DFT results

DD-RSH-CAM gives Cd(Nb) in zeta-niobium pentoxide (remark: this charge state isn't settled) a shortest Cd–O separation, defect charge +3 of 2.09 angstrom and a displacement of Cd from the lattice site in charge state +3 of 0.17 angstrom.